Simulation summary

r²SCAN gives the (112̄1) face of TiCoGa [#189] (remark: on the CoGa side of (11−21), with the saddle 0.48 eV below the gas) a barrier to splitting gaseous H2O in r2SCAN of 0.00 eV.